DFT results

A neutral vacant Pt site (Va_{Pt}) (next to 8 Pt and 4 Ti) in intermetallic YTiPt6 [P4/mmm] (32-atom cell) was studied in MS-B86bl, where its near-Fermi-level density of states (DOS, window half-width ≈ 0.4 eV) equals 0.486 states/eV per atom. Within DFT (PBEsol), a (100) slab of intermetallic UAl4 [Imma] (4.3 Å film) (remark: not the ground state) is found to have a magnetic moment of 0.50 μB/atom. Within MACE-MPA-0 (machine-learned potential), intermetallic HfZrSn [P4/nmm] is found to have an arithmetic mean of the Voigt and Reuss shear moduli of 33.90 GPa, a VRH Young's modulus of 91.65 GPa, a C11 of 118.7 GPa, a C12 of 101.4 GPa, a C13 of 79.69 GPa and a C33 of 171.7 GPa. An Al-for-Mo substitution (Al_{Mo}) in tantalum tungsten molybdenum selenide TaWMo2Se8 [Imm2] (1 in 4) was studied in MACE-MPA-0 (machine-learned potential) (remark: doubtful: it includes the strain energy of another functional's geometry), where its substitution energy equals 1.83 eV. A Li-for-Cu substitution (Li_{Cu}) (site 1 of 2) in lanthanum copper bismuth oxide La3Cu2BiO8 [P4mm] (1 in 4) was studied in PBEsol+DMFT, where its maximum dynamically screened moment of a d shell in the paramagnetic state equals 0.022 Bohr magnetons and its max. d-shell μ_inst equals 0.815 Bohr magnetons. Within HSEsol, a (101) slab of intermetallic RhCu4Zn5 [P4/mmm] (5.8 Å film) is found to have an electron work function of 4.24 eV. A (010) slab of intermetallic CuZn3Ga [Cmcm] (23.0 Å film) was studied in HISS (remark: doubtful), where its electron work function equals 3.96 eV. An Al-for-In substitution (Al_{In}) in intermetallic Ti5In3 [P63/mcm] (1 in 12) was studied in DFT (r2SCAN), where its cell parameter a equals 8.027 angstrom, its cell parameter along the c axis equals 5.428 angstrom, its ⟨d_NN⟩ (dopant site, 11-fold coordination) equals 2.854 angstrom and its volume change per atom equals -0.916 %. Within v2-sregTM, a film with its surfaces parallel to the (110) planes of intermetallic CaNbRh2 (about 9 Å thick (on the ordered crystal's own axes)) is found to have an electron work function of 3.69 eV. Within DFT (r2SCAN), a (110) slab of Ga2Si2O7 [C2/m] (4.8 Å film) is found to have a CBM depth below vacuum of 4.39 eV. the strontium copper cobalt fluoride SrCuCo2F8 [Cmmm] was studied in HISS, where its theoretical band gap E_g equals 4.36 eV. Within DFT (PBEsol), ordered Mg0.6Zn0.4 [Immm] (remark: without LO-TO splitting) is found to have a top zone-centre optical mode of 287 cm-1. Within hybrid DFT (HSE06), Hf4InC2As [P-6m2] is found to have a near-Fermi-level density of states (DOS, window half-width ≈ 0.4 eV) of 0.311 states/eV per atom. Within PBEsol+DMFT, marcasite-type RuP2 [Pnnm] is found to have a maximum dynamically screened moment of a d shell in the paramagnetic state of 0.044 Bohr magnetons and a max. d-shell μ_inst of 1.385 Bohr magnetons. Zn replacing B (next to 1 C) in B$_{6}$C [R$\bar{3}$m, No. 166] (1 in 48) was studied in r2SCAN+SOC, where its near-Fermi-level density of states (DOS, window half-width ≈ 0.4 eV) equals 0.119 states/eV per atom. Sr2Zn3InGe4 [P-4m2] was studied in PET-OMat-S (machine-learned potential), where its ΔH_f equals -0.33 eV atom⁻¹. A neutral vacant La site (Va_{La}) in lanthanum hafnium antimonide La3HfSb5 [P63/mcm] (36-atom cell) was studied in DFT (r2SCAN), where its near-Fermi-level density of states (DOS, window half-width ≈ 0.4 eV) equals 0.401 states/eV per atom. A neutral Al antisite on the In site (Al_{In}) in scandium indium aluminum nitride ScIn2AlN4 [R-3m] (32-atom cell) was studied in hybrid DFT (HSE06), where its theoretical max. energy gap near E_F equals 2.890 eV and its theoretical energy gap between occupied and unoccupied states equals 2.890 eV. A film with its surfaces parallel to the (10-10) planes of intermetallic CaSn2 (about 12 Å thick, with Ga for the outermost Sn) was studied in DFT (PBEsol) (remark: doubtful), where its near-Fermi-level density of states (DOS, window half-width ≈ 0.2 eV) equals 0.384 states/eV per atom. Within optPBE-vdW, a (101) slab of intermetallic CaPd4Sn2 [I4/mcm] (8.7 Å film) (remark: doubtful: it includes the strain energy of another functional's geometry) is found to have a surface formation energy of 1.12 J m⁻². Within hybrid DFT (HSE06), a Rh-for-Zn substitution (Rh_{Zn}) in Ag2ZnSiO4 [Pc] (1 in 4) (remark: doubtful: two programs disagree under PBEsol) is found to have a maximum spin magnetic moment on a single atom of 2.110 Bohr magnetons. Within DFT (r2SCAN), intermetallic Nb2CoIr [Pmn21] is found to have a near-Fermi-level density of states (DOS, window half-width ≈ 0.4 eV) of 0.687 states/eV per atom. A neutral Sc antisite on the Mg site (Sc_{Mg}) in intermetallic MgScPt [Pnma] (24-atom cell) was studied in DFT (LDA), where its near-Fermi-level density of states (DOS, window half-width ≈ 0.4 eV) equals 0.752 states/eV per atom. Within DFT (LDA), a (110) slab of scandium nickel antimonide ScNi2Sb [Fm-3m] (8.7 Å film) is found to have a theoretical band gap E_g of 0.00 eV. A neutral Ag vacancy in NbAu4Ag [P4/mmm] (24-atom cell, from the pure elements) was studied in DFT (r2SCAN), where its formation energy E_f equals 0.71 eV. Within DFT (PBEsol), intermetallic AgZn2Ga [R3m] is found to have a volume per atom of 15.6 Å3/atom. intermetallic Ru4IrNiAl4 [P4mm] was studied in SevenNet-0 (machine-learned potential) (remark: without LO-TO splitting), where its top zone-centre optical mode equals 356 cm-1. Within DFT (LDA), a (010) slab of strontium zirconium palladium telluride SrZrPdTe3 [P21/m] (8.2 Å film) is found to have a valence band maximum below the vacuum level of 4.62 eV. A 2D sheet of Bi3Sb3S2Te7 [P1] (1 layer) was studied in r2SCAN+D4, where its average electron effective mass equals 0.27 m₀. Within DFT (r2SCAN), the (010) surface of Sc5TiAs6 [C2/m] (5.7 Å film) is found to have a surface formation energy of 1.51 J m⁻². A (100) slab of titanium rhodium silicide Ti2RhSi2 [P4/mbm] (9.1 Å film) was studied in optB86b-vdW, where its near-Fermi-level density of states (DOS, window half-width ≈ 0.2 eV) equals 0.614 states/eV per atom. Within hybrid DFT (HSE06), a (11-20) slab of rhombohedral ScCuO2 (8.0 Å film) is found to have a surface formation energy of 1.13 J m⁻².